HSE06-D3(BJ)//r2SCAN+rVV10 with a CCSD(T) cluster correction predicts that the etch step (*Si)(*SiH)2SiF + HF(g) → (*SiH)2SiF2 + *SiH (HF breaking the Si-Si back bond) on Si(110), with one H on each top Si atom (1.25 nm² cell) (remark: not checked against measurements) has an initial-state adsorption energy E_ad (negative for binding) of -0.25 eV and an E_rxn (product minus isolated reactants) of -0.94 eV.
rev-vdW-DF2//r2SCAN+rVV10 predicts that the reaction Hf-O-H* + SiCl4 → Hf-O-SiCl3* + HCl (next cycle's ligand exchange; following O-H* + HfCl4 → O-HfCl3* + HCl and then O-HfCl3* + H2O → O-HfCl2(OH)* + HCl and then O-HfCl2(OH)* + H2O → O-HfCl(OH)2* + HCl and then O-HfCl(OH)2* + H2O → O-Hf(OH)3* + HCl; the grafted Hf is bonded to one O and one OH of the surface) on α-cristobalite SiO2(101) with 4.9 single silanols per nm² (1.63 nm² cell) (remark: not checked against measurements) has a pre-reaction adsorption energy, negative when bound of -0.51 eV, a reaction energy from separated reactants to separated products of -0.38 eV, an overall reaction energy at the best site found, separated reactants to separated products of -0.63 eV, a reaction energy ΔE, separated reactants → adsorbed products (before desorption) of -0.92 eV and a desorption energy E_des (gaseous product) of 0.54 eV.